First-principles data

We ran r2SCAN with HSE06 band edges on a substitutional bismuth impurity at the sulfur site in cubic zinc(II) sulfide (under the most favourable growth conditions for the dopant, Δμ_Bi = 0 eV and Δμ_S = -1.97 eV relative to the elemental phases) (remark: not checked against measurements) and found that its E_f(q = +2, EF = E_VBM) is 0.42 eV, its E_f(q = +1, EF = E_VBM) is 1.00 eV, its E_f(q = 0, EF = E_VBM) is 2.22 eV, its E_f(q = -1, EF = E_VBM) is 4.09 eV and its defect formation energy E^f for a mid-gap Fermi level is 2.22 eV.

We ran r2SCAN with HSE06 band edges on an interstitial gold atom in Al₇BN₈ [Cm, #8] (atomically ordered alloy, growth limit most favourable to defect formation, gold chemical potential of 0 eV measured from the element) (remark: a lower state may be missing; not checked against measurements) and found that its E_f(q = -4, EF = E_VBM) is 24.61 eV and its defect formation energy E^f for a mid-gap Fermi level is 4.68 eV.

When a substitutional potassium impurity at the hafnium site in CdI2-type hafnium disulphide (under the most favourable growth conditions for the dopant, Δμ_K = -2.61 eV and Δμ_Hf = -5.1 eV relative to the elemental phases) is calculated with r2SCAN+rVV10 with HSE06 band edges (remark: a lower state may be missing; not checked against measurements), the E_f(q = -3, EF = E_VBM) is 6.22 eV and the defect formation energy E^f for a mid-gap Fermi level is 3.44 eV.

We ran r2SCAN with HSE06 band edges on a substitutional zinc impurity at the barium site in rhombohedral barium titanium oxide (under the most favourable growth conditions for the dopant, Δμ_Zn = -2.18 eV and Δμ_Ba = -5.79 eV relative to the elemental phases) (remark: not converged with the cell's size; not checked against measurements) and found that its E_f(q = -2, EF = E_VBM) is 9.91 eV.

When Na on Bi's site in rhombohedral Bi2Te3 [R-3m] (in the growth that favours it most, with chemical potentials relative to the elements of -1.89 eV for Na and -0.67 eV for Bi) is calculated with r2SCAN+rVV10 with HSE06 band edges (remark: not checked against measurements), the E_f(q = -2, EF = E_VBM) is 1.25 eV and the defect formation energy E^f for a mid-gap Fermi level is 0.40 eV.

When Ge on Bi's site in BiSbTe3 [P2/m] (an ordered alloy, in the growth that favours it most, with chemical potentials relative to the elements of -0.26 eV for Ge and -0.67 eV for Bi) is calculated with r2SCAN+rVV10 with HSE06 band edges + a hydrogenic model with r2SCAN's band mass (remark: an unsure finite-size correction; not checked against measurements), the E_f(q = 0, EF = E_VBM) is 0.38 eV.

We ran r2SCAN+rVV10 with HSE06 band edges on a substitutional gallium impurity at the aluminum site in Al₂SbAs [P4̄m2, #115] (ordered alloy, at the chemical-potential limit that minimizes the defect formation energy, μ_Ga = -0.41 eV and μ_Al = -0.48 eV referenced to the elements) (remark: not checked against measurements) and found that its E_f(q = 0, EF = E_VBM) is 0.16 eV and its defect formation energy E^f for a mid-gap Fermi level is 0.16 eV.

When P on Mg's site in MgZnO2 [Pmc21] (an ordered alloy, in the growth that favours it most, with chemical potentials relative to the elements of -1.41 eV for P and -2.66 eV for Mg) is calculated with r2SCAN with HSE06 band edges (remark: the host itself is unstable; the chemical potentials are unsure; not checked against measurements), the E_f(q = +1, EF = E_VBM) is 0.12 eV.